Simulation summary

tetragonal WSi2 [I4/mmm], r2SCAN structure by HSE06 + Boltzmann transport with a constant relaxation time (remark: the same calculation in r2SCAN missed its lab check on Hall coefficients for a constant mean free path) => ordinary RH (B ∥ a, B → 0, 295 K) -9.31 ×10⁻¹⁰ m³/C, low-field ordinary Hall coefficient RH at 295 K for B ∥ c 41.8 ×10⁻¹⁰ m³/C, ordinary Hall effect (OHE) coefficient averaged over orientations at 295 K (weak field, negative for electrons) 7.71 ×10⁻¹⁰ m³/C